Computed values

Compound  Space group  System  Theory  Remark  Result
orthorhombic disilicon dinitride oxide  Cmc2₁  vacant N site paired with C at the N position, charge -1, spin 1/2, about C1 symmetry, nucleus: Si with 1 O at 1.64 Å and 2 N at 1.72 to 1.75 Å, with the most spin  HSE06  -  net spin on the atom (in its Voronoi cell) 0.416 electrons; net s spin on the atom (in its PAW sphere) 0.087 electrons; net p spin on the atom (in its PAW sphere) 0.136 electrons; net d spin on the atom (in its PAW sphere) 0.009 electrons
diamond cubic Si  Fd-3m  B on Si's site next to Zn on Si's site, charge 0, spin 1/2, about Cs symmetry, nucleus: Si with 4 Si at 2.36 to 2.37 Å, 3.81 Å from the atom with the most spin, mean of 2 alike, the lower in isotropic coupling's size of 2 such  r2SCAN on HSE06 geometries  the ground state is unsure; probably depends on the cell's size  net spin on the atom (in its Voronoi cell) 0.018 electrons
alpha-quartz silicon dioxide  -  P at the Si position paired with C at the Si position, charge 0, spin 1/2, about C1 symmetry, nucleus: P with 4 O at 1.45 to 1.58 Å, part of the defect, 4.01 Å from the atom with the most spin  r2SCAN on HSE06 geometries  this charge is never the stable one  net spin on the atom (in its Voronoi cell) 0.000 electrons
4H-SiC  P63mc  F on C's site, 4H polytype, charge +2, spin 1/2, on the quasi-cubic site of C, about Cs symmetry, nucleus: F with 2 Si at 1.87 to 1.90 Å, part of the defect, 2.5 Å from the atom with the most spin  HSE06  this charge is never the stable one  net spin on the atom (in its Voronoi cell) 0.122 electrons; net s spin on the atom (in its PAW sphere) 0.019 electrons; net p spin on the atom (in its PAW sphere) 0.015 electrons
monoclinic hafnium dioxide  -  W at the Hf position, charge 0, spin 1, about C1 symmetry, nucleus: Hf with 7 O at 2.04 to 2.25 Å, 3.4 Å from the atom with the most spin  DD-PBE0 on HSE06 geometries  -  net spin on the atom (in its Voronoi cell) 0.004 electrons
beta-silicon nitride  P6₃/m  Ta interstitial defect, charge +1, spin 1, about S6 symmetry, nucleus: Si with 4 N at 1.71 to 1.77 Å, 2.82 Å from the atom with the most spin, mean of 6 alike  DD-PBE0 on HSE06 geometries  -  net spin on the atom (in its Voronoi cell) 0.017 electrons
monoclinic gallia  -  H interstitial defect paired with N at the O position, charge +1, spin 1/2, on the O site with 3 Ga at a mean 1.87 Å, about C1 symmetry, nucleus: Ga with 5 O at 1.95 to 2.11 Å and 1 N at 1.96 Å, 1.96 Å from the atom with the most spin  PBEsol on HSE06 geometries  this charge is never the stable one  net spin on the atom (in its Voronoi cell) -0.003 electrons
diamond (carbon)  -  F on a lattice site, charge -1, spin 1, about C3v symmetry, nucleus: C with 3 C at 1.46 to 1.48 Å, with the most spin, mean of 3 alike  r2SCAN on HSE06 geometries  -  net spin on the atom (in its Voronoi cell) 0.499 electrons
monoclinic ordered Hf₀.₅Zr₀.₅O₂  Pc  F at the O position, polar orthorhombic phase, Hf and Zr in alternate (001) planes, charge 0, spin 1/2, on the O site with 1 Hf and 2 Zr at a mean 2.11 Å, about C1 symmetry, nucleus: Hf with 7 O at 2.04 to 2.27 Å, 3.49 Å from the atom with the most spin  DD-PBE0 on HSE06 geometries  -  net spin on the atom (in its Voronoi cell) 0.006 electrons
rutile SnO2  P42/mnm  Al on Sn's site next to a vacancy of O, charge +2, spin 1/2, about Cs symmetry, nucleus: Sn with 6 O at 2.02 to 2.26 Å, 2.26 Å from the atom with the most spin  HSE06  -  net spin on the atom (in its Voronoi cell) -0.005 electrons; net s spin on the atom (in its PAW sphere) -0.002 electrons; net p spin on the atom (in its PAW sphere) -0.005 electrons; net d spin on the atom (in its PAW sphere) -0.002 electrons
zinc-blende GaP  F-43m  vacancy of Ga, charge -2, spin 1/2, about C3v symmetry, nucleus: Ga with 4 P at 2.36 to 2.37 Å, 4.5 Å from the atom with the most spin, mean of 3 alike  HSE06  -  net spin on the atom (in its Voronoi cell) -0.001 electrons; net s spin on the atom (in its PAW sphere) -0.001 electrons; net p spin on the atom (in its PAW sphere) -0.002 electrons; net d spin on the atom (in its PAW sphere) 0.001 electrons
rutile titania  P4₂/mnm  Cu at the Ti position, charge +2, spin 5/2, about C1 symmetry, nucleus: Ti with 6 O at 1.82 to 2.13 Å, 3.19 Å from the atom with the most spin  DD-PBE0 on HSE06 geometries  a lower, rearranged state exists  net spin on the atom (in its Voronoi cell) -0.037 electrons